Simulation summary

## wurtzite aluminum nitride (space group No. 186), C<sub>Al</sub> center, charge 0, spin 1/2, about Cs symmetry, nucleus: Al with 4 N at 1.87 to 2.03 Å, 3.15 Å from the atom with the most spin
r2SCAN on HSE06 geometries results
²⁷Al C<sub>Q</sub>: -7.70 MHz
spin-up minus spin-down electron count in the atom's Voronoi cell: 0.029 electrons

## In-Ga-O in the amorphous phase (In:Ga at. ratio 1:1), Ga atom (bonded to 4 O at 1.83 to 1.87 Å) (the higher in coupling of 2 such), non-defective cell, melt-quench realization 3
LAK on r2SCAN geometries results
remark: such values missed their lab check; a learned potential made the glass
⁷¹Ga QCC (C_Q): 9.8 MHz

## gas-phase reaction InH2(OEt) → InH(OEt) + H
a collision-limit estimate on CCSD(T)//PBE0-D3(BJ) results
remark: not checked against measurements
log₁₀ of the upper-bound high-pressure-limit rate coefficient in s⁻¹ at 200 °C: -15.8
log₁₀ of the upper-bound high-pressure-limit rate coefficient in s⁻¹ at 300 °C: -10.1
log₁₀ of the upper-bound high-pressure-limit rate coefficient in s⁻¹ at 400 °C: -6.2

## two-atom system of uncharged F and Re in free space, state: lowest found, energy reference: free atoms
scalar-relativistic ωB97M-V results
remark: not checked against measurements; lacks spin-orbit coupling, which matters here
interatomic potential energy U(r) at r = 0.8 Å: 166.2 eV
interatomic potential energy U(r) at r = 0.9 Å: 96.22 eV
interatomic potential energy U(r) at r = 1 Å: 56.02 eV
interatomic potential energy U(r) at r = 1.1 Å: 31.92 eV
interatomic potential energy U(r) at r = 1.2 Å: 17.24 eV
interatomic potential energy U(r) at r = 1.3 Å: 8.430 eV

## amorphous InGaZnO4 of low density (5.24 g/cm³), Ga atom (bonded to 4 O; 3.98 Å from the defect) at interstitial H (charge +1; as a hydroxyl; nearest metals Ga at 2.4 Å, Ga at 2.5 Å, Zn at 2.9 Å, Zn at 3.1 Å and Ga at 3.2 Å)
LAK on r2SCAN geometries results
remark: such values missed their lab check; a learned potential made the glass
⁷¹Ga QCC (C_Q): -34.0 MHz

## SiHBr adsorbed on Si-terminated hexagonal MoSi2(10-11)
RPBE//rev-vdW-DF2 results
remark: the same calculation in rev-vdW-DF2 missed its lab check
energy of formation from SiH<sub>4</sub>(g), HBr(g) and H<sub>2</sub>(g): -1.07 eV

## amorphous H<sub>12</sub>Si<sub>108</sub> (a-Si:H, 10 at.% H), one Ne atom
r2SCAN on r2SCAN+rVV10 geometries results
remark: not checked against measurements; a learned potential made the glass; in some cells the top is approximate, as no saddle converged
median permeation activation energy E<sub>P</sub> (5 cells, maximum along the most favorable pathway through the glass, measured from the free gas): 2.21 eV
median of E<sub>TS</sub> − E<sub>min</sub> for diffusion over 5 cells (TS: highest point of the easiest path through the glass, min: lowest-energy site): 1.95 eV

## In-Zn-O in the amorphous phase (In:Zn at. ratio 1:3), O atom (bonded to 4 Zn; 3.39 Å from the defect) at an O vacancy (charge +2; the missing O was bonded to 2 In and 1 Zn; nearest metals In at 2.3 Å, Zn at 2.3 Å, In at 2.7 Å, Zn at 2.8 Å and Zn at 2.9 Å)
r²SCAN results
remark: such values missed their lab check; a learned potential made the glass; the sign means little, as η is near 1
C_Q(¹⁷O): -2.13 MHz
asymmetry η<sub>Q</sub> of the quadrupole coupling tensor: 0.98

## gaseous PF2⁻, singlet, anion of: phosphorus difluoride
ωB97X-D3(BJ) results
charge on the P atom from Hirshfeld population analysis (HPA): -0.46 e
net charge on each F atom from Hirshfeld population analysis: -0.27 e

## Cu(111) (bare) versus SiOCH, represented by methylated amorphous SiO<sub>2</sub> with 2.8 Si–CH<sub>3</sub> and 1.4 OH per nm², initial uptake of RuO4 after the inhibitor hexanethiol (100 Pa; a full layer wherever it stays), precursor partial pressure 10 Pa
transition-state theory on optB88-vdW//r2SCAN+rVV10 (no better than guessing on published processes) results
remark: r2SCAN+rVV10 missed its lab check on sticking probabilities; first steps on ideal surfaces, not a film's selectivity; one patch of a glass that a learned potential made; the slab may have a lower form; this approach missed its lab check on selectivity; uptake on Cu(111) is rough; uptake on SiOCH may be too low
log10 of the relative uptake rate on Cu(111) versus SiOCH at 150 °C: -5.0
log10 of the relative uptake rate on Cu(111) versus SiOCH at 250 °C: -3.9

## atomic F adsorbed on α-quartz SiO2(0001) with 9.7 geminal silanols per nm², coverage of 0.70 nm⁻²
ωB97M-V//r2SCAN+rVV10 results
remark: the same calculation in r2SCAN+rVV10 missed its lab check; a bond of the surface opens
electronic adsorption energy ΔE<sub>ads</sub>, exothermic negative: -0.74 eV
adsorption energy E<sub>ads</sub>, with ½ E(F<sub>2</sub>) as the adsorbate reference: 0.08 eV

## Si4O5N2 on Si(001), Si dangling bond (backed by three Si, a model of the Pb1 centre) with added OH (charge 0; 0.1 Å into the amorphous Si4O5N2 from the interface; nearest its centre are O at 0.5 Å, H at 1.0 Å and Si at 1.3 Å) in a stack
PBEsol on HSE06 geometries results
remark: atoms' shifts narrowly missed their lab check; one small model of the interface
initial-state contribution to the defect-induced Si 2p binding-energy shift of an atom 4.6 Å from the defect's center: 0.02 eV

## gaseous HfF(OH)3, name: fluorotrihydroxohafnium
ωB97X-D3(BJ) results
interatomic distance d(Hf-F): 1.929 Å
center-to-ligand Hf-O separation: 1.927 Å
angle subtended at Hf by F and O: 108 °
bond angle ∠(O–Hf–O): 111 °

## amorphous Al<sub>2</sub>O<sub>3</sub> with 7.2×10¹⁴ OH/cm², reaction [C8H17S]* + MoCl5 → Cl* + [C8H17S]MoCl4 at a full inhibitor layer of 1-octanethiol (bound by OctSH + OH* → C8H17S* + H2O; 4.5 per nm²), supercell area 1.11 nm², p<sub>gas</sub> = 10 Pa
transition-state theory on rev-vdW-DF2//r2SCAN+rVV10 results
remark: not checked against measurements; from a constrained structure, not a true saddle; one patch of a glass that a learned potential made; the slab has a lower form; the top may be a constrained point on the way into the layer; with estimated vibrations
Arrhenius activation energy referenced to the adsorbed state at 400 °C: 0.83 eV
log10 of the forward rate constant from the adsorbed state (s⁻¹) at 400 °C: 5.9
lg(k<sub>rev</sub>/s⁻¹), T = 400 °C: 5.2
log10 of the reaction probability per surface collision at 400 °C: -8.3

## Si<sub>0.75</sub>Ge<sub>0.25</sub>(001)-(2×1) with H background coverage around the reaction site, fully strained to Si (−1.0%), reaction Ge2H6(g) → GeH3* + GeH3* (dissociative adsorption) at the two atoms of one dimer (bare Ge and bare Ge), cell cross-section 2.36 nm² parallel to the surface
r2SCAN+rVV10 results
remark: this method missed its lab check on barriers; one random arrangement of the alloy
activation energy from the adsorbed state: 0.88 eV
energy of the transition state above the separated reactants: 0.36 eV
energetic span δE, max(E<sub>j</sub> − E<sub>i</sub>) with state j after state i: 0.88 eV

## Mo substituting for Ti at the (011) twin boundary in C54 TiSi2, one solute atom per 1.13 nm², with a the shortest axis and c the longest
GGA-PBEsol results
remark: not checked against measurements
Rice-Wang change in work of separation per solute atom, solute at its most stable site on either fracture surface (negative if embrittling): -0.10 eV

## self-supporting (010)-cut sheet of orthorhombic HfO<sub>2</sub> (polar space group Pmn2_1, No. 31) made up of 8 layers of cations, 3.4 x 5.1 x 3.8 Å reference cell for hkl, uncovered surfaces
PBEsol on r2SCAN+rVV10 geometries results
remark: not checked against measurements
bulk energy of the parent phase with respect to monoclinic P21/c bulk: 115.1 meV per cation

## STHs (O-O peroxide defect, q = +2) in a-In-Zn-O (In/Zn = 2/1), Fermi level at the conduction band minimum, against the perfect film
HISS results
remark: a learned potential made the glass; not checked against measurements, and a related check on crystals missed
standard deviation over sites at the top of the valence band of the formation energy (charge +2): 0.25 eV

## wurtzite gallium nitride (space group No. 186), Si<sub>Ga</sub>-V<sub>N</sub> pair, M<sub>tot</sub> = 1 μ_B at q = +3, M<sub>tot</sub> = 0 μ_B at q = +2, metastable state at q = +3
HISS results
remark: one charge is never the lowest (negative U); the pair isn't bound at some charges; such values missed their lab check
reorganisation energy λ for q = +3, starting at the q = +2 equilibrium geometry: 0.95 eV
S (q = +3, from the q = +2 geometry): 33
energy of the effective phonon mode at charge +3, 1D configuration coordinate for the +3/+2 transition: 26 meV
reorganisation energy λ for q = +2, starting at the q = +3 equilibrium geometry: 1.05 eV
S (q = +2, from the q = +3 geometry): 31
energy of the effective phonon mode at charge +2, 1D configuration coordinate for the +3/+2 transition: 31 meV

## a shorted capacitor of polar (Pca21) Hf0.5Zr0.5O2 (001) between Mo(110) electrodes, 8 cation planes thick, ordered alloy, bcc Mo strained to fit the film, abrupt single-domain model, polarization counted from cubic fluorite, with 1/2 H added for each outermost cation at its top interface, polarized away from the top interface
PBEsol on r2SCAN+rVV10 geometries results
remark: not checked against measurements
out-of-plane electric field in the film (negative when opposite to the polarization): -0.9 MV/cm

## TiN(111), with a full layer of NH in the places of the next N versus amorphous HfO2 with 6.7 OH per nm², initial uptake of MoO2Cl2 after the inhibitor (dimethylamino)trimethylsilane (100 Pa; a layer with a one-molecule gap in each cell wherever it stays), precursor partial pressure 10 Pa
transition-state theory on optB88-vdW//r2SCAN+rVV10 (no better than guessing on published processes) results
remark: r2SCAN+rVV10 missed its lab check on sticking probabilities; first steps on ideal surfaces, not a film's selectivity; one patch of a glass that a learned potential made; the limits are for a further step that takes 1 s or no time; this approach missed its lab check on selectivity
lower limit of log10 of the uptake rate on NH-covered TiN over that on HfO2 (250 °C): -6.3
upper limit of log10 of the uptake rate on NH-covered TiN over that on HfO2 (250 °C): -2.3

## amorphous indium gallium zinc oxide with an atomic ratio of In:Ga:Zn = 2:1:2, In atom (neighbours O at 2.04, 2.13, 2.14, 2.17 and 2.33 Å; nearest metal Ga at 3.22 Å; 5.02 Å from the defect) at an O vacancy (charge +1; the missing O was bonded to 1 In and 2 Ga; nearest metals Ga at 1.7 Å, Ga at 1.9 Å, In at 2.6 Å, Ga at 3.1 Å and Zn at 3.4 Å)
r²SCAN results
remark: not checked against measurements; a learned potential made the glass; this method's Ga and In couplings were 30 to 70% too small in two measured radicals; the isotropic part lacks core polarization; this form is never the stable one in HSE06
¹¹⁵In isotropic hyperfine coupling constant: 56.8 MHz
¹¹⁵In hyperfine interaction along the principal axis of weakest coupling: 53.5 MHz
¹¹⁵In HFCC (intermediate-magnitude principal component): 53.5 MHz
¹¹⁵In hyperfine coupling tensor principal component (largest in magnitude): 63.5 MHz

## two-atom system of uncharged C and Ag in free space, lowest unrestricted SCF solution located
scalar-relativistic r2SCAN results
expectation value of the total spin-squared operator S² at r = 1 Å: 3.75
expectation value of the total spin-squared operator S² at r = 1.1 Å: 3.76
expectation value of the total spin-squared operator S² at r = 1.2 Å: 3.76
expectation value of the total spin-squared operator S² at r = 1.3 Å: 3.76
expectation value of the total spin-squared operator S² at r = 1.4 Å: 3.76
expectation value of the total spin-squared operator S² at r = 1.5 Å: 3.77

## amorphous indium gallium zinc oxide with an atomic ratio of In:Ga:Zn = 1:1:2, Zn atom (bonded to 4 O; 2.94 Å from the defect) at interstitial H (charge -1; as H on metal; nearest metals Zn at 1.7 Å, In at 1.9 Å, Zn at 2.3 Å, Zn at 2.9 Å and Ga at 3.1 Å)
r²SCAN results
remark: such values missed their lab check; a learned potential made the glass; usually not the lowest form at this charge; includes a lasting rearrangement of the glass
QCC C_Q for Zn-67: 28.4 MHz
asymmetry η<sub>Q</sub> of the quadrupole coupling tensor: 0.35